With PBEsol, we obtain for Cu3ScIn2O6 (C2/m, monoclinic) a shear modulus (Hill average) of 37.72 GPa, a Young's modulus (Hill average) of 103.7 GPa, a highest zone-centre vibration of the computed cell of 665.0 cm⁻¹, an energy of mixing from CuInO2 and CuScO2 in the R-3m structure of 22.63 meV/atom, a Poisson's ratio (Hill average) of 0.374 and a longitudinal speed of sound in a polycrystal of 5.673 km/s.